Relaxed structures from a DFT study of the reaction SiH3N(CH3)2* → SiH2N(CH3)2* + H* on Si-terminated PtSi(011) (axes b < a < c) precovered with 3.8 CH2CHCH2 per nm²

They can include metastable forms and reference structures, such as a clean host or a free molecule. Learned potentials proposed many of the starting structures, and made any amorphous part.

A slab (C18H30Pt48Si48), relaxed in rev-vdW-DF2 with the first 48 atoms held:
144
Lattice="13.2958 0 0 -5.9615 11.8844 0 0 0 25" pbc="T T F"
Si 6.135 1.099 6
Si 12.101 1.52 6
Si 1.321 4.07 6
Si 7.286 4.491 6
Si -3.494 7.041 6
Si 2.472 7.462 6
Si 4.988 10.012 6
Si -2.342 10.433 6
Pt 3.877 0.831 6.859
Pt 8.06 2.352 6.859
Pt -0.938 3.802 6.859
Pt 3.245 5.323 6.859
Pt 7.544 6.773 6.859
Pt -1.569 8.294 6.859
Pt 2.729 9.744 6.859
Pt 6.912 11.265 6.859
Pt 10.164 0.376 7.21
Pt 1.167 1.826 7.21
Pt 5.35 3.347 7.21
Pt 9.648 4.797 7.21
Pt 0.535 6.318 7.21
Pt 4.834 7.768 7.21
Pt -4.279 9.289 7.21
Pt 0.019 10.739 7.21
Si 7.906 0.108 8.069
Si 10.422 2.658 8.069
Si 3.091 3.079 8.069
Si 5.607 5.629 8.069
Si -1.723 6.051 8.069
Si 0.793 8.601 8.069
Si 6.758 9.022 8.069
Si -4.021 11.572 8.069
Si 4.608 0.151 9.099
Si 7.124 2.701 9.099
Si -0.206 3.122 9.099
Si 2.31 5.672 9.099
Si 8.275 6.093 9.099
Si -2.505 8.643 9.099
Si 3.461 9.065 9.099
Si 5.977 11.615 9.099
Pt 0.567 0.984 9.958
Pt 4.866 2.433 9.958
Pt 9.049 3.955 9.958
Pt 0.051 5.405 9.958
Pt 4.234 6.926 9.958
Pt 8.533 8.376 9.958
Pt -0.58 9.897 9.958
Pt 3.719 11.347 9.958
Pt 2.127 3.436 10.242
Pt 6.942 0.467 10.266
Pt 11.168 1.947 10.252
Pt 6.359 4.934 10.263
Pt -2.69 6.42 10.252
Pt 1.555 7.894 10.285
Pt 5.785 9.386 10.269
Pt -3.266 10.866 10.275
Si -1.955 4.264 11.042
Si 2.872 1.285 11.085
Si 8.93 1.64 11.116
Si 4.096 4.633 11.091
Si 6.508 7.244 11.077
Si -0.684 7.581 11.076
Si 1.705 10.207 11.092
Si 7.787 10.551 11.086
Si -0.449 1.142 12.287
Si 5.55 1.613 12.292
Si 8.029 4.151 12.27
Si 0.689 4.589 12.288
Si 3.2 7.124 12.309
Si 9.159 7.597 12.289
Si -1.583 10.129 12.3
Si 4.35 10.524 12.311
Pt 10.504 0.948 13.044
Pt 1.543 2.364 12.961
Pt 5.697 3.935 13.006
Pt 10.001 5.38 12.986
Pt -1.244 3.332 13.095
Pt 7.243 6.343 13.15
Pt 0.846 6.877 13.117
Pt -1.826 7.843 13.132
Pt 5.191 8.314 13.074
Pt -3.926 9.881 13.098
Pt 0.405 11.314 13.073
Pt 3.589 0.416 13.21
Pt 7.836 1.899 13.239
Pt 2.971 4.834 13.222
Pt 2.399 9.297 13.178
Pt 6.665 10.751 13.173
Si 1.286 0.148 14.111
Si 3.834 2.706 14.087
Si 9.816 3.172 14.111
Si -1.105 5.645 14.062
Si 4.987 6.069 14.092
Si 7.465 8.628 14.139
Si 0.134 9.064 14.129
Si 2.65 11.614 14.143
C 3.205 4.716 15.542
C 4.147 5.883 15.801
H -2.023 10.581 15.751
H 12.071 0.663 15.906
C 3.729 3.324 15.884
H 2.169 4.885 15.855
H 4.494 9.799 15.874
C 0.976 0.551 15.967
H 1.183 1.637 16.014
C -1.243 5.224 15.996
H 3.58 6.813 15.97
C 7.588 8.391 16.038
C -0.323 9.208 15.988
C 3.025 11.437 16.016
H -1.074 3.043 16.138
C 10.106 3.563 16.056
C -1.78 3.876 16.087
H 9.694 0.378 16.221
H -0.914 8.298 16.198
H 9.432 4.382 16.34
H 7.105 7.432 16.29
C -1.104 10.431 16.33
H 4.703 3.331 16.396
H -0.218 5.304 16.39
H -1.9 6 16.415
H 6.947 9.208 16.42
C 3.62 10.137 16.445
C 12.907 0.268 16.499
H 3.013 2.742 16.482
H -3.813 9.427 16.456
H 1.751 0.045 16.569
H 9.848 2.622 16.562
H 4.84 5.72 16.645
C 8.942 8.493 16.644
H 0.618 9.146 16.56
H 2.09 11.656 16.561
C -0.759 11.353 17.236
H 4.583 0.351 17.409
C -3.772 7.558 17.403
C 3.177 9.385 17.46
H 9.023 6.614 17.633
C 6.69 11.459 17.614
H 3.671 8.45 17.731
H -2.788 7.722 17.848
H 0.148 11.261 17.838
H 5.671 11.276 17.955
H 2.321 9.686 18.069
H 7.5 11.041 18.221
